DFT results

At the DFT (r2SCAN) level, HfRhCuZn (I-4m2) shows a states at the Fermi level of 0.25 per eV per atom.